Calculated properties

crystal  symmetry  case  method  result
SrV2P4O14  P-1  ε_[010] = -1.5%, uniaxial  GGA-PBEsol  net magnetic moment 0.19 μB/atom
LuSi  Cmcm  -  GGA-PBEsol  formation energy -0.87 eV/atom